First-principles data

1. Rb2Mn(SeO4)2·6H2O in P2_1/c: r2SCAN+U calculated least direct gap 3.06 eV
2. AcAl2 in P6/mmm: r2SCAN electrons per atom (filled shells, Ac 6d) 2.1, band centre from the Fermi level (filled shells, Ac 6d) -1.75 eV, electrons per atom (filled shells, Ac 5f) 0.3, band centre from the Fermi level (filled shells, Ac 5f) -2.40 eV, electrons per atom (filled shells, Al 3p) 2.3, band centre from the Fermi level (filled shells, Al 3p) -2.05 eV
3. V2IrN in R3m: r2SCAN mean Bader basin volume (V) 8.6 Å³, mean Bader basin volume (Ir) 18.5 Å³, mean Bader basin volume (N) 9.1 Å³
4. La6AmO12 in R-3: r2SCAN calculated least direct gap 0.64 eV, calculated band gap with spin-orbit coupling 0.63 eV